DFT results

[DFT-HSE06] D019 MoIr3, substitutional Fe on the Ir site (Fe(Ir)), 1 in 18: substitution energy = 0.4 eV
[DFT-PBEsol] LaY2Ni4Zn2 (space group C2/m): volume = 18 Å³/atom
[DFT (LDA)] trigonal TiRhP (space group #157), substitutional Se on the P site (Se(P)) (next to 6 Rh and 3 Ti), 1 in 9 (remark: doubtful: it includes the strain energy of another functional's geometry): substitution energy = 1.5 eV
[PBEsol+DMFT] MnFe2Al (space group Fm-3m), Ag substituting for Al, 1 in 8 (remark: not the ground state): largest lasting moment of a d shell in the paramagnet = 2.935 μB, largest instantaneous moment of a d shell = 3.251 μB
[optB88-vdW] orthorhombic MnPt2Zn8 (space group #71), (0 1 0) slab, 7.0 Å film (remark: not the ground state): theoretical band gap = 0.0 eV
[DFT-r2SCAN] In3Ga3AsSb5 (space group Cm): lattice constant a = 14.77 Å, lattice constant b = 4.439 Å, lattice constant c = 12.54 Å
[DFT-r2SCAN] tetragonal NpCuPO (space group #129): net magnetic moment = 0.8 μB/atom
[DFT (LDA)] rhombohedral TiSe2 (space group #166), two-dimensional (2D) nanosheet, 1 layer: density of states within about 0.2 eV of the Fermi level = 0.329 states/eV per atom